DFT results

Within r2SCAN+rVV10, the etch step (*Si)GeH2(OH) + HF(g) + H2O(g) → *SiH + GeH2F(OH)(g) + H2O(g) (HF breaking the last Ge-Si back bond, with H2O as the proton's relay) on H-terminated Si(111) (one H per surface Si atom) (1.15 nm² cell) (remark: the reference surface relaxed to a lower form) is found to have a zero-point correction to the co-adsorption energy of both molecules before reaction of 0.18 eV and a zero-point correction to the reaction energy (from the separated reactants to the separated products) of 0.00 eV.